Calculated properties

With PBEsol, we obtain for Zr3Ti3Ta2N2 (space group Fmmm) a transverse speed of sound in a polycrystal of 3.213 km/s and an elastic Debye temperature of 425.0 K.
Calculations on the (110) surface of Mo5Ir4Rh (space group P4/mmm) (7.7 Å film) with r2SCAN yield a mean distance to the nearest neighbour of 2.626 Å, a distance between the film's outermost nuclei of 5.657 Å and a shortest distance between two atoms of 2.599 Å.